{"formula": "BiOAt", "sg": "P4/nmm", "xc": "r2SCAN+rVV10", "⟨V_Bader⟩(Bi) [Å^3]": 19.9, "⟨V_Bader⟩(O) [Å^3]": 12.8, "⟨V_Bader⟩(At) [Å^3]": 44.5}
{"formula": "C34H26", "sg": "P-1", "xc": "r2SCAN+rVV10", "2p-projected electron count per C site in the occupied bands": 3.1, "normalized first moment of the occupied C 2p projected density of states about the VBM [eV]": -5.40, "1s-projected electron count per H site in the occupied bands": 0.7, "normalized first moment of the occupied H 1s projected density of states about the VBM [eV]": -6.03}
{"formula": "thallium yttrium plutonium chloride (TlYPuCl6)", "sg": "P-31c", "xc": "r2SCAN+U", "Vzz at the Tl nucleus [×10²¹ V/m²]": 0.58, "asymmetry parameter η of the Tl EFG tensor": 0.00, "Vzz at the Y nucleus [×10²¹ V/m²]": 0.054, "asymmetry parameter η of the Y EFG tensor": 0.00, "Vzz at the Cl nucleus [×10²¹ V/m²]": -3.68, "asymmetry parameter η of the Cl EFG tensor": 0.61}
{"formula": "EuAmZr2O7", "sg": "Imma", "xc": "r²SCAN", "local magnetic moment on Eu [μB]": 6.17, "local magnetic moment on Am [μB]": 5.22}
{"formula": "Dion–Jacobson layered perovskite CsBa2Ta3O10", "xc": "r2SCAN shifted to the HSE06 gap", "photon energy at which the direct absorption coefficient reaches 1 μm⁻¹ [eV]": 4.57, "calculated offset of the absorption onset above the band gap [eV]": 1.16, "photon energy at which the direct absorption coefficient reaches 10 μm⁻¹ [eV]": 5.08, "optical absorption coefficient for vertical transitions at a wavelength of 589 nm [per μm]": 0.00, "η_max of an ideal 0.5 μm thick solar cell (direct transitions only) [%]": 0.0}
{"formula": "lanthanum copper tin germanide (La3Cu4Sn2Ge2)", "sg": "Immm", "xc": "r²SCAN", "CIELAB lightness L*": 75, "CIELAB a* (+ red, − green)": 2, "b* value": -2, "C*": 2}
{"formula": "platinum aluminum germanide (Pt5AlGe)", "sg": "P4/mmm", "xc": "r²SCAN", "position of the reflectivity dip [nm]": 560, "reflectance at the dip [%]": 60}
{"formula": "K2Os3O5Cl7", "sg": "C2/c", "xc": "r²SCAN", "first-neighbor distance r(Os–O) [Å]": 1.84, "first-neighbor distance r(Os–Cl) [Å]": 2.37, "first-neighbor distance r(K–Cl) [Å]": 3.06}
{"formula": "C12H11FO4S", "sg": "P-1", "xc": "r2SCAN+rVV10", "mean atomic volume [Å³ per atom]": 10.2}
{"formula": "lithium vanadium oxide (LiV6O13)", "sg": "C2/m", "xc": "r2SCAN+U", "d(log moment)/d(log volume)": 0.15, "inverse volume compressibility [GPa]": 132}
{"formula": "intermetallic TaPd2Pt8", "sg": "C2/m", "xc": "r²SCAN", "first-neighbor distance r(Ta–Pt) [Å]": 2.71, "nearest-neighbour Pt–Pt distance [Å]": 2.74, "first-neighbor distance r(Pd–Pt) [Å]": 2.77}
{"formula": "intermetallic NiRhZnAl", "sg": "F-43m", "xc": "r²SCAN", "partial DOS of Ni 3d states at EF per eV and Ni atom": 0.65, "partial DOS of Rh 4d states at EF per eV and Rh atom": 0.52, "partial DOS of Zn 3d states at EF per eV and Zn atom": 0.010, "partial DOS of Al 3p states at EF per eV and Al atom": 0.36}